DFT results

manganese chloride (C2/m), -1% [100] uniaxial strain by vdW-DF-cx -> magnetic moment 0.00 μB per atom
CdCePd (P-62m), on the lattice of MgCePd by DFT-PBEsol (remark: doubtful) -> magnetic moment 0.20 μB per atom
Co<sub>2</sub>IrNiPt<sub>4</sub> (P4/mmm) by DFT-PBEsol -> magnetic moment 0.53 μB per atom
VF2 (P42/mnm), +1% biaxial strain in the (001) plane, other dimensions held by DFT-PBE -> magnetic moment 1.00 μB per atom
Cs2Rb2Fe3O5 (P-1) by PBE+U -> magnetic moment 0.00 μB per atom
β-MnNi by DFT-r2SCAN -> magnetic moment 2.40 μB per atom
calcium ruthenium trioxide (I4/mcm) by DFT-PBE -> magnetic moment 0.37 μB per atom
cupric chloride, ultrathin sheet, uniaxial ΔL/L<sub>0</sub> = -1.5% along the in-plane direction orthogonal to a shortest lattice vector by DFT-r2SCAN (remark: doubtful) -> magnetic moment 0.33 μB per atom
Br<sub>2</sub>CuFV (P2/m) by PBEsol+U -> magnetic moment 0.60 μB per atom
N<sub>3</sub>Nb<sub>2</sub>V (Immm), at p = 4.5 GPa by DFT-PBE -> magnetic moment 0.16 μB per atom
Bi<sub>2</sub>MnS<sub>4</sub>, ultrathin sheet by WC -> magnetic moment 0.71 μB per atom
Fe<sub>3</sub>La<sub>2</sub>Ru<sub>3</sub>Si<sub>4</sub> (P2/m), -0.5% [010] uniaxial strain by DFT-r2SCAN -> magnetic moment 0.44 μB per atom
FeGa<sub>8</sub>Gd<sub>2</sub> (P4/mmm) by PBE+U -> magnetic moment 0.00 μB per atom
V6Pd7Ga16 (Fm-3m) by DFT-PBE -> magnetic moment 0.42 μB per atom
MnRh<sub>2</sub>Sn (Fm-3m), at the lattice parameters of MnRh<sub>2</sub>Ge by LAK -> magnetic moment 1.25 μB per atom; vs experimental value: unstrained MnRh2Sn (L21, Fm-3m): saturation moment per atom 0.775 μB (spontaneous magnetisation at 4.2 or 5 K)
BiRuSc2O6 (R3), on the lattice of BiRuFe2O6 by DFT-PBE -> magnetic moment 0.10 μB per atom
MnCoNi2 (Pmmm), -2.4% uniaxial strain along [100], other dimensions held by DFT-PBEsol -> magnetic moment 0.00 μB per atom
BaO<sub>6</sub>Ru<sub>2</sub>Sr (Imm2) by TPSS -> magnetic moment 0.40 μB per atom
Li2FeO3 (Cmc21) by DFT (LDA) -> magnetic moment 0.00 μB per atom
ordered W<sub>0.5</sub>Mo<sub>0.5</sub>Co (Cmmm), at the lattice parameters of TaMoCo<sub>2</sub> by DFT-PBEsol -> magnetic moment 0.00 μB per atom
K2NiF4-type potassium tetrafluorocobaltate(II) (I4/mmm) by DFT-PBEsol -> magnetic moment 0.00 μB per atom
manganese(II) telluride (P6<sub>3</sub>/mmc), at p = 3 GPa by PW91 -> magnetic moment 0.00 μB per atom
B2 MnPd (Pm-3m) by DFT-PBE (remark: not the ground state) -> magnetic moment 2.24 μB per atom
Cr<sub>3</sub>N<sub>8</sub>Nb<sub>2</sub>Ti<sub>3</sub> (Pm), (010) in-plane biaxial strain of +2.4% by DFT-PBEsol -> magnetic moment 0.40 μB per atom
Fe3MnPtNi (P4mm), -2.25% biaxial strain in the (001) plane, other dimensions held by DFT-PBEsol (remark: doubtful) -> magnetic moment 0.97 μB per atom
BaO<sub>12</sub>Sr<sub>3</sub>V<sub>4</sub> (P4/mmm) by PBE+U -> magnetic moment 0.00 μB per atom
B<sub>4</sub>CoFe<sub>3</sub> (Pm), -1.5% [010] uniaxial strain by RPBE -> magnetic moment 0.46 μB per atom
fcc nickel by r²SCAN+rVV10 (remark: doubtful) -> magnetic moment 0.00 μB per atom; vs experimental value: saturation moment per atom 0.6 μB (fcc)
Ca<sub>2</sub>O<sub>6</sub>TiV (P4/mmm) by HSE03 (remark: doubtful) -> magnetic moment 0.10 μB per atom
CrO<sub>6</sub>PbSr<sub>2</sub> (Fm-3m) by r²SCAN+rVV10 -> magnetic moment 0.20 μB per atom
La2MnAlO6 (P4/mmm), at 12 GPa by DFT-PBE (remark: doubtful) -> magnetic moment 0.35 μB per atom
KO<sub>9</sub>V<sub>4</sub> (Pmn2<sub>1</sub>) by DFT-r2SCAN -> magnetic moment 0.21 μB per atom